First-principles data

Calculations on SbNS2Cl6 (Immm) with diffusion Monte Carlo on cohesion (with LDA's fixed nodes, against r2SCAN+rVV10) yield a DMC correction to the cohesive energy of -0.14 eV/atom.
Calculations on Be6As3P (C2) with diffusion Monte Carlo on cohesion (with LDA's fixed nodes, against r2SCAN) yield a DMC correction to the cohesive energy of -0.29 eV/atom.
With diffusion Monte Carlo on cohesion (with LDA's fixed nodes, against r2SCAN+rVV10), we obtain for Y4C3 (I-43d) a DMC correction to the cohesive energy of -0.17 eV/atom.
With diffusion Monte Carlo on cohesion (with LDA's fixed nodes, against r2SCAN), we obtain for the beryllium boride BeB2 (F-43m) a DMC correction to the cohesive energy of -0.30 eV/atom.
Calculations on BaAlPH2 (Pnma) with diffusion Monte Carlo on cohesion (with LDA's fixed nodes, against r2SCAN+rVV10) yield a DMC correction to the cohesive energy of -0.11 eV/atom.
With diffusion Monte Carlo on cohesion (with LDA's fixed nodes, against r2SCAN), we obtain for the lithium calcium nitride LiCaN (Pnma) a DMC correction to the cohesive energy of -0.10 eV/atom.
With diffusion Monte Carlo on cohesion (with LDA's fixed nodes, against r2SCAN), we obtain for Be6AsP3 (C2) a DMC correction to the cohesive energy of -0.29 eV/atom.
Calculations on the lithium zirconium oxide Li6Zr2O7 (C2/c) with diffusion Monte Carlo on cohesion (with LDA's fixed nodes, against r2SCAN) yield a DMC correction to the cohesive energy of 0.05 eV/atom.
With diffusion Monte Carlo on cohesion (with LDA's fixed nodes, against r2SCAN), we obtain for B6P (R-3m) a DMC correction to the cohesive energy of -0.13 eV/atom.
With diffusion Monte Carlo on cohesion (with LDA's fixed nodes, against r2SCAN+rVV10), we obtain for the cesium antimonide CsSb (P212121) a DMC correction to the cohesive energy of -0.12 eV/atom.
Calculations on the beryllium arsenide Be3As2 (P42/nmc) with diffusion Monte Carlo on cohesion (with LDA's fixed nodes, against r2SCAN) yield a DMC correction to the cohesive energy of -0.30 eV/atom.
With diffusion Monte Carlo on cohesion (with LDA's fixed nodes, against r2SCAN), we obtain for Ca5SiSb2 (R-3m) a DMC correction to the cohesive energy of -0.26 eV/atom.